| Formula | Space group | Functional | Remark | ΔH_f [eV atom⁻¹] |
|---|---|---|---|---|
| CoFeGa2Mo2V2 | P-4m2 | r2SCAN | doubtful: it includes the strain energy of another functional's geometry | 0.0 |